DFT results

When I trapped at a vacancy in cubic Cu (Fm-3m, #225) (nearest neighbors of I: 12 Cu) is calculated with DFT (r2SCAN) (remark: not checked against measurements; the small cell strains the interstitial, raising its energy), the binding energy of interstitial iodine to the vacancy excluding ZPE (positive for attraction) is 4.49 eV and the interstitial I–vacancy binding energy including zero-point energy (positive = attractive) is 4.49 eV.
We ran RPBE on rescaled r2SCAN geometries on I trapped at a vacancy of Al in tetragonal CuAl2 (I4/mcm, #140) (4 Cu and 11 Al around the iodine atom) (remark: not checked against measurements; the small cell strains the interstitial, raising its energy) and found that its binding energy of interstitial iodine to the vacancy excluding ZPE (positive for attraction) is 2.79 eV and its Eb(I–vacancy) for interstitial I (positive = bound, incl. r²SCAN ZPE) is 2.79 eV.